DFT results

Formula & Space group & Case & Method & Result \\
\hline
rhombohedral yttrium chromite & R-3c, No. 167 & (0001)-plane biaxial strain: -1.5% & PET-OMat-S (machine-learned potential) & strain energy Es 7.243 meV/atom \\
cubic La4ZnAs4O & P-43m, No. 215 & (001)-plane biaxial strain: +1.5% & PBEsol & strain energy Es 4.568 meV/atom; mean biaxial stress (tension positive) 1.988 GPa \\
Mn2Fe2PdNi11 & Amm2 & -1% biaxial strain in the (100) plane & SevenNet-l3i5 (machine-learned potential) & strain energy Es 1.394 meV/atom; mean biaxial stress (tension positive) -1.991 GPa \\
tetragonal LaYV2O8 & I-4m2, No. 119 & strained +1.12% in shear between [110] and [001] & PET-MAD-S 1.6 (machine-learned potential) & strain energy Es 0.214 meV/atom; τ_shear 0.434 GPa \\